HSE06 run on MgCdSeTe (Cc, #9), (010) surface, 17.6 Å film finished: calculated energy gap = 2.58 eV
LDA run on VTeI (P2_1/m, #11), two-dimensional crystal, 1 layer finished: calculated energy gap = 0.30 eV
PBEsol+SOC run on delafossite SmCuO2, (11-20) surface, 3.6 Å film finished: calculated energy gap = 0.00 eV
HISS run on Y4AlSe2 (Cmcm), (010) surface, 13.2 Å film finished: calculated energy gap = 0.00 eV
B1WC run on CdAlAsS (R3m) finished: calculated energy gap = 2.08 eV
HSE06 run on CoNi (Pnma, #62), (100) surface, 8.5 Å film finished: calculated energy gap = 0.00 eV
LDA run on MgCd3SeTe3 (P3m1, #156), (11-20) surface, 4.5 Å film finished: calculated energy gap = 2.53 eV
AM05 run on CuNbO3 (R-3, #148) finished: calculated energy gap = 1.26 eV; vs observed: CuNbO3 (C2/m): band gap 2.0 eV (approximate value)